First-principles data

r2SCAN meta-GGA predicts that tetragonal ordered Sc₀.₅In₀.₅N (space group P4/mmm) has a VRH shear modulus G of 126.5 GPa, a Hill-averaged Young's modulus of 313.1 GPa, an alloy formation enthalpy from the Fm-3m parent compounds InN and ScN of 60.60 meV atom⁻¹, a ν (Hill average) of 0.237, a polycrystalline longitudinal elastic wave velocity vl of 7.556 km/s and a transverse elastic wave velocity in the polycrystal of 4.435 km/s.

PET-OMat-S (machine-learned potential) predicts that monoclinic ordered NiGe₀.₅Si₀.₅ (space group P2₁/m) has a VRH shear modulus G of 55.43 GPa and a Hill-averaged Young's modulus of 147.6 GPa.

DFT (PBEsol) gives tetragonal Si₂CGe (space group I-42d) a VRH shear modulus G of 96.58 GPa, a Hill-averaged Young's modulus of 233.3 GPa, a second-order elastic constant C11 of 231.6 GPa, a second-order elastic constant C12 of 79.93 GPa, a second-order elastic constant C13 of 90.96 GPa and a second-order elastic constant C33 of 211.9 GPa.

MACE-MPA-0+D3(BJ) (machine-learned potential) predicts that monoclinic Sb₂SeTe₂ (space group Pm) has a VRH shear modulus G of 16.66 GPa, a Hill-averaged Young's modulus of 42.79 GPa and a ν (Hill average) of 0.284.